Simulation summary

Calculations on TaTi2AlB in P4/mmm with PET-MAD-S 1.6 (machine-learned potential) yield a volume of 15.5 Å³ per atom. Calculations on Ag3AuC4N4S4 in Pm with PET-OMAD-S+D3(BJ) (machine-learned potential) (remark: doubtful: it relaxed to a cell whose proportions differ from the given one's by over 8%) yield a volume of 17.5 Å³ per atom. Calculations on Er2AsO2 in I4/mmm with GGA-PBEsol yield a volume of 17.2 Å³ per atom. With MACE-MPA-0 (machine-learned potential), we obtain for InAl2N3 in P3m1 (+1.5% uniaxial strain along [0001]) a volume of 12.3 Å³ per atom.